Calculated properties

Task: estimate the rVV10 result for a Hf substitutional on Nb in cubic niobium-tin (1/24 substitution) (remark: doubtful: it includes the strain energy of another functional's geometry).
Answer: substitution energy 0.07 eV

Q: What does PBEsol give for a Ru substitutional on Ir in Pt₂Ir [P3̄m1] (1/9 substitution)?
A: The substitution energy is -0.16 eV.